BaPtO3 (barium platinate) (P63mc), (21-30) slab, O termination above O, Ba and O, from the bulk band edges by r²SCAN → ionization energy 4.93 eV
Pr2O2Se (praseodymium oxyselenide) (P-3m1), (10-10) slab, a half-occupied layer of Se termination above PrO, from the bulk band edges by HSE06 (remark: 4f levels left out) → ionization energy 5.97 eV
MgZnPtO4 (Imma), (110) surface, ending in half a plane of Zn over 2 O, from the bulk band edges by r²SCAN → ionization energy 5.48 eV
Ni3O16P4Sn (Pm), (010) slab, 2 O termination above Ni2P2O4, from the bulk band edges by HSE06 → ionization energy 9.40 eV
BiN2F3 (P21/m), (001) surface, ending in N over N and 2 F, from the bulk band edges by HSE06 → ionization energy 8.91 eV
BaZrO3 (barium zirconium oxide) (Imma), (101) slab, BaO termination above ZrO2, from the bulk band edges by HSE06 → ionization energy 4.62 eV
orthorhombic diruthenium trisilicide, (110) slab, Si termination above Si and Si, from the bulk band edges by HSE06 → ionization energy 5.03 eV
Ba2GeS2Se2 (P21/m), (010) slab, Se termination above Ba2GeS2, from the bulk band edges by HSE06 → ionization energy 5.83 eV
strontium calcium titanium oxide SrCaTi2O6 (Pmc21), (100) slab, CaO termination above O, from the bulk band edges by HSE06 → ionization energy 5.13 eV
calcium aluminum titanium oxide Ca3Al2TiO8 (P21), (001) slab, Ca2O2 termination above 2 O, from the bulk band edges by r²SCAN → ionization energy 4.74 eV
Ba2CaWO6 (I4/m), (001) surface, ending in O over 2 Ba, from the bulk band edges by r²SCAN → ionization energy 4.60 eV
cesium indium bromide Cs3In2Br9 (P63/mmc), (10-10) slab, a half-occupied layer of Cs termination above Br, from the bulk band edges by r²SCAN+rVV10 → ionization energy 6.36 eV
calcium zinc oxide CaZnO2 (Pna21), (110) slab, O termination above Zn, O and Ca, from the bulk band edges by HSE06 → ionization energy 5.78 eV
La2Ti3O9 (C2/m), (11-1) surface, ending in half a plane of O over LaTi2O2, 4 O and La2Ti2O2, from the bulk band edges by r²SCAN → ionization energy 6.88 eV
CaO6RuSrY (Pc), (010) slab, O termination above O and Ca, from the bulk band edges by r²SCAN → ionization energy 5.83 eV
15R-zinc(II) sulfide, (01-12) slab, a half-occupied layer of Zn termination above S, Zn, S and Zn, from the bulk band edges by HSE06 → ionization energy 6.98 eV; vs expt.: ZnS (phase not stated): ionisation energy = 7.5 eV (photothreshold)
Ba2TmCu3O6 (P4/mmm), (102) surface, ending in O over Cu (out of CuO), O and Ba, from the bulk band edges by r²SCAN (remark: 4f levels left out) → ionization energy 4.04 eV
chromium molybdenum fluoride CrMoF6 (R-3), (01-12) slab, F termination above 2 F, from the bulk band edges by r²SCAN+U → ionization energy 8.57 eV
zinc scandium indium sulfide ZnScInS4 (Imma), (001) slab, a half-occupied layer of Zn termination above Sc2S4, from the bulk band edges by r²SCAN → ionization energy 6.15 eV
lead mercury chromium oxide Pb2HgCrO6 (P-1), (011) slab, Pb (out of PbO) termination above O (out of PbO) and Hg, from the bulk band edges by r²SCAN+rVV10 → ionization energy 5.33 eV
periclase (magnesium monoxide), (110) slab, a half-occupied layer of MgO termination above MgO, from the bulk band edges by HSE06 → ionization energy 6.22 eV; vs expt.: MgO (Fm-3m): ionisation energy = 6.7 eV (MIES)
melilite-type Ca2CoO7Si2, (110) slab, Ca termination above 2 O, from the bulk band edges by r²SCAN+U → ionization energy 5.15 eV
Sr4SnO6 (R-3c), (11-20) surface, ending in 2 Sr over 2 O, from the bulk band edges by HSE06 → ionization energy 5.00 eV
orthorhombic potassium cadmium trifluoride (Pnma), (010) slab, KF termination above F, from the bulk band edges by r²SCAN → ionization energy 6.30 eV
potassium sodium molybdenum fluoride K2NaMoF6 (Fm-3m), (210) slab, a half-occupied layer of K2F2 termination above NaMoF4, from the bulk band edges by HSE06 → ionization energy 4.01 eV
Ca2ScSbO6 (P21/c), (001) surface, ending in Ca2O2 over 2 O, from the bulk band edges by r²SCAN → ionization energy 5.06 eV
barium indium iridium oxide Ba4InIrO8 (Cmmm), (111) slab, O termination above 2 Ba, from the bulk band edges by HSE06 → ionization energy 3.46 eV
TeF4 (tellurium(IV) fluoride) (P212121), (102) slab, a half-occupied layer of F termination above F (out of Te2F3), Te (out of Te2F3), F, a half-occupied layer of F and F, from the bulk band edges by HSE06 → ionization energy 9.47 eV
O6Si2Sn (C2/c), (100) slab, 2 O termination above Si, from the bulk band edges by r²SCAN → ionization energy 8.74 eV
orthorhombic La2O5Ti, (210) slab, O termination above 2 O, from the bulk band edges by r²SCAN → ionization energy 5.97 eV
MgMn2O4 (Cm), (110) surface, ending in half a plane of Mn over Mn and 4 O, from the bulk band edges by HSE06 → ionization energy 4.07 eV
magnesium cadmium zinc telluride MgCdZn2Te4 (I-42m), (110) slab, MgCdTe2 termination above Zn2Te2, from the bulk band edges by HSE06 → ionization energy 5.74 eV